Simulation summary

With HSE06, we obtain for H-decorated O vacancy near the interface of amorphous SiO$_{2}$ on amorphous InGaZnO$_{4}$ (interface model 2) (within non-crystalline InGaZnO$_{4}$, 0.5 Å from interface no. 2) (remark: one site in one model; shallow levels aren't counted; the passivant doesn't stay bonded at the defect; includes a wider rearrangement of the stack) a stable charge state q at E$_{F}$ = E$_{V}$ (amorphous InGaZnO$_{4}$) of 3 e and an equilibrium charge state at E$_{F}$ = E$_{C}$ in a-InGaZnO$_{4}$ of 1 e.